Simulation summary

Within LDA on r²SCAN+rVV10 geometries, a polar o-phase (Pca21) Hf0.5Zr0.5O2 (100) film with 3 layers of metal ions and vacuum on both sides (polar axis along c, alternating Hf and Zr planes, clean surfaces) (remark: not checked against measurements) is found to have a ΔE_bulk of the parent phase relative to the m-phase (P21/c) of 43.3 meV per cation.